Simulation summary

Formula	Space group	Case	Theory	Remark	Result
beta-trisilicon tetranitride	-	As_Si center, charge -3, atom: N with 2 Si at 1.70 to 1.71 Å and 1 As at 1.95 Å, 1.8 Å from the defect	r²SCAN ΔSCF	such values missed their lab check	N 1s core-level shift relative to the same site in the perfect crystal -2.23 eV; N 1s XPS chemical shift vs. the mean of all nitrogen sites in the defect-free crystal -2.13 eV; N 1s initial-state CLS vs. the equivalent site in defect-free bulk -1.80 eV; screening contribution to the N 1s binding-energy shift with respect to the corresponding site in the pristine crystal -0.43 eV
one Pt atom on free-standing monolayer 1H-WSe2 with O in place of one Se of the upper face	-	where it lands from above, in a periodic sheet of 81 atoms	HSE06+rVV10 on r²SCAN+rVV10 geometries	-	highest occupied level relative to vacuum on the atom side -5.47 eV; ε_LUMO relative to E_vac on the atom's side -3.51 eV
monoclinic arsenic(III) selenide	P21/c, no. 14	Cl_Se center, occupying 4e with 2 As neighbours at an average 2.41 Å	r²SCAN+rVV10	-	distance between Cl and its nearest neighbor As in the +1 charge state 2.25 Å; Cl displacement from the ideal lattice site, charge state +1 0.18 Å; distance between Cl and its nearest neighbor As in the 0 charge state 2.25 Å; Cl displacement from the ideal lattice site, charge state 0 0.31 Å; distance between Cl and its nearest neighbor As in the -1 charge state 2.24 Å; Cl displacement from the ideal lattice site, charge state -1 0.35 Å
rhombohedral calcium disilicide	R-3m, no. 166	off-center Si on Ca's site	r²SCAN + dilute-defect thermodynamics	not checked against measurements	low-T effective defect formation energy, E_f^eff, for the on-stoichiometry crystal 1.89 eV
aluminum-doped o-HfO2 (Pbcn), dopant content 18.8% of cation sites, compensating oxygen-vacancy content 4.69% of oxygen sites	-	fully relaxed, single Hf26Al6O61 SQS	DFT (PBEsol)	not checked against measurements; the polar phase is strongly distorted	energy above the polar orthorhombic phase (Pca2_1) 0.6 meV per formula unit
Se adatom on free-standing monolayer 2H-MoS2	-	-	HSE06 hybrid DFT	not checked against measurements	binding energy of the free neutral atom to the sheet (positive if bound) 1.13 eV
cubic cobalt disilicide	Fm-3m, no. 225	Zn_i center	r2SCAN meta-GGA	-	relaxation volume in a 192-site supercell 9.5 Å³; shortest defect–Si distance 2.48 Å; net atomic charge of the Zn defect atom from Bader analysis 0.45 e
the reaction SiCl3CH3* → SiCl2CH3* + Cl* on Co/Si-terminated CoSi(100)	-	-	harmonic transition-state theory on r²SCAN+rVV10//rev-vdW-DF2	the same calculation in rev-vdW-DF2 missed its lab check on barriers; DFT didn't follow the whole path; the slab's lower magnetic state isn't used	log₁₀(k_−1/s⁻¹), reverse step, per site with θ = 1 for each reacting adsorbate, T = 300 °C 1.2; log10 of the reactive sticking coefficient at 300 °C -0.6
dried amorphous SiO2, with strained, exposed Si and 1.4 free OH per nm²	-	reaction BCl3 → BCl2* + Cl* (opening one of the surface's Si-O bonds), 1.45 nm² cell	r²SCAN+rVV10	this method missed its lab check on barriers; one patch of a glass that a learned potential made; the slab has a lower form	ΔE‡ (from the adsorbed state) 0.29 eV; transition-state energy relative to the separated reactants -0.31 eV
the gas-phase dissociative ionization e⁻ + AlMe3(thf) → AlMe2(thf) + CH3⁺ + 2 e⁻	-	thf: tetrahydrofuran	PBE0-D3(BJ)//ωB97X-D3(BJ)	not checked against measurements	thermochemical onset at 0 K 13.51 eV
an isolated pair of neutral K and Ca atoms	-	lowest electronic state found	scalar-relativistic r²SCAN	-	highest occupied one-electron energy level at an internuclear separation of 0.2 Å -5.73 eV; highest occupied one-electron energy level at an internuclear separation of 0.25 Å -3.81 eV; highest occupied one-electron energy level at an internuclear separation of 0.3 Å -3.16 eV; highest occupied one-electron energy level at an internuclear separation of 0.35 Å -2.90 eV; highest occupied one-electron energy level at an internuclear separation of 0.4 Å -2.78 eV; highest occupied one-electron energy level at an internuclear separation of 0.45 Å -3.05 eV
lutetium vacancy at the aluminum-terminated (111) face of Al2Lu in the C15 structure	-	unreconstructed, termination with the lowest surface energy	r2SCAN meta-GGA	not checked against measurements	ΔE_f^eff vs. stoichiometric bulk at 300 °C 2.68 eV
cleavage of free H2O⁺ into OH and H with the charge retained on the H fragment	-	-	ωB97M-V//ωB97X-D3(BJ)	not checked against measurements	0 K dissociation energy 5.97 eV
Br⁻ production by DEA to gas-phase CoClBr2 with CoClBr as the neutral fragment	-	-	B2GP-PLYP-D3(BJ)//ωB97X-D3(BJ)	not checked against measurements	thermochemical onset at 0 K -2.01 eV
N impurity at the hcp Ru (10-11)[1-210] symmetric tilt GB	-	solute in interstitial positions, 7.6 per nm² of boundary area	LAK + Landauer transport	the same calculation in r2SCAN missed its lab check on pure metals' clean boundaries	Δγ_GB (specific resistance change from the clean GB) 0.529 fΩ m²; area-normalized resistance 0.816 fΩ m²; mean electron reflection probability 57.1 %; Landauer–Büttiker conductance per unit area 0.6991 ×10¹⁵ S/m²
diamond cubic elemental silicon	Fd-3m, no. 227	W_Si center, 1×10^20 uncharged defects per cm³, each with 2 unpaired electrons	PBEsol (partly with r²SCAN force constants) + T-matrix and Boltzmann transport	the same calculation in r2SCAN missed its lab check; leaves out scattering by the defect's spin or reorientation; from a small supercell, whose images affect the defect strongly	phonon heat conductivity at a temperature of 200 K 60.5 W m-1 K-1; phonon heat conductivity at a temperature of 400 K 37.4 W m-1 K-1; phonon heat conductivity at a temperature of 600 K 27.6 W m-1 K-1